SOGGA run on TiAlSe₃ (space group Pnma) finished: electronic density of states near the Fermi level (within about 0.4 eV) = 0.562 states/eV per atom, spin polarization near the Fermi level = 81.69 %, largest local spin magnetic moment μ_spin = 0.852 μB
WC run on ordered MgHf₀.₅Zr₀.₅RhGa (space group P4̄m2), ordered P4̄m2 structure with 33% unlike-atom pairs finished: electronic density of states near the Fermi level (within about 0.4 eV) = 0.425 states/eV per atom
r2SCAN+SOC run on NiPtAg4Cu10 (space group Pm), -1.5% uniaxial strain along [001] finished: electronic density of states near the Fermi level (within about 0.4 eV) = 0.374 states/eV per atom
LDA run on CZGS (space group Ama2) finished: electronic density of states near the Fermi level (within about 0.4 eV) = 0.314 states/eV per atom
GGA-PBEsol run on ordered W₁.₅Mo₀.₅CuAl₅ (space group P4/mmm), (001)-plane biaxial strain: +0.5% (remark: doubtful: the average over energy may be far from the value at the Fermi level itself, and can even change the other way) finished: electronic density of states near the Fermi level (within about 0.4 eV) = 0.184 states/eV per atom
HSE06 run on W4NiGaS8 (space group F-43m) finished: electronic density of states near the Fermi level (within about 0.4 eV) = 0.387 states/eV per atom
GGA-PBEsol run on CsNpAgS₃ (space group Cmcm), (001)-plane biaxial strain: +2.4% finished: electronic density of states near the Fermi level (within about 0.4 eV) = 1.000 states/eV per atom, spin polarization near the Fermi level = 100 %, largest local spin magnetic moment μ_spin = 2.987 μB, strain energy = 6.753 meV per atom, half-trace of the in-plane stress tensor (compression negative) = 1.637 GPa
GGA-PBEsol run on Ag₃GeTe₄ (space group Pmn2₁) finished: electronic density of states near the Fermi level (within about 0.4 eV) = 0.458 states/eV per atom
GGA-PBEsol run on TaNb₂Ni₂Al₇ (space group Cm), (100)-plane biaxial strain: -1% finished: electronic density of states near the Fermi level (within about 0.4 eV) = 0.601 states/eV per atom, strain energy = 3.030 meV per atom, half-trace of the in-plane stress tensor (compression negative) = -3.263 GPa
MS-PBEl run on Co₂CuPtNi₂Si₆ (space group Pm) finished: electronic density of states near the Fermi level (within about 0.4 eV) = 0.451 states/eV per atom
SCAN run on In₄Al₂N₃Sb₃ (space group P3m1), at p = 1 GPa finished: electronic density of states near the Fermi level (within about 0.4 eV) = 0.337 states/eV per atom
vdW-DF-C09 run on Sr2PtAuIn12 (space group I4/mmm) finished: electronic density of states near the Fermi level (within about 0.4 eV) = 0.324 states/eV per atom
HSE06 run on Mn3Al2B2 (space group Cmmm), spins alternating (100) planes finished: electronic density of states near the Fermi level (within about 0.4 eV) = 0.191 states/eV per atom, largest local spin magnetic moment μ_spin = 3.132 μB
LDA run on UFeGa5 (space group P4/mmm) finished: electronic density of states near the Fermi level (within about 0.4 eV) = 0.987 states/eV per atom, largest local spin magnetic moment μ_spin = 1.242 μB
rev-vdW-DF2 run on InGa₂Sb₃As₆ (space group P3m1) finished: electronic density of states near the Fermi level (within about 0.4 eV) = 0.338 states/eV per atom
r²SCAN run on Fe2Ni3Ge (space group P-3m1), at 4.5 GPa finished: electronic density of states near the Fermi level (within about 0.4 eV) = 0.672 states/eV per atom, spin polarization near the Fermi level = -48.21 %, largest local spin magnetic moment μ_spin = 2.922 μB
AM05 run on NiPdCu4Zn6 (space group I4/mmm) finished: electronic density of states near the Fermi level (within about 0.4 eV) = 0.328 states/eV per atom
vdW-DF2 run on La₂IrO₅ (space group I4/m) finished: electronic density of states near the Fermi level (within about 0.4 eV) = 0.613 states/eV per atom
GFN1-xTB (tight binding) run on NbW₃S₂Se₆ (space group P6̄m2) finished: electronic density of states near the Fermi level (within about 0.4 eV) = 0.298 states/eV per atom
GGA-PBEsol run on Sr₃Mo₂Se₇ (space group I4/mmm) finished: electronic density of states near the Fermi level (within about 0.4 eV) = 0.670 states/eV per atom, spin polarization near the Fermi level = 28.72 %, largest local spin magnetic moment μ_spin = 1.054 μB
LDA run on Ge₃Sc₂Se₃Te₃ (space group R3m), at p = 2 GPa finished: electronic density of states near the Fermi level (within about 0.4 eV) = 0.241 states/eV per atom
GGA-PBEsol run on In₂GaAs₃ (space group C2/m), (001)-plane biaxial strain: +1% finished: electronic density of states near the Fermi level (within about 0.4 eV) = 0.332 states/eV per atom, strain energy = 2.001 meV per atom, half-trace of the in-plane stress tensor (compression negative) = 1.527 GPa
HSE06+D3(BJ) run on ordered TiReS₃.₅Te₀.₅ (space group Pm) finished: electronic density of states near the Fermi level (within about 0.4 eV) = 0.203 states/eV per atom
optB88-vdW run on NbRu4Al3 (space group P4/mmm) finished: electronic density of states near the Fermi level (within about 0.4 eV) = 0.561 states/eV per atom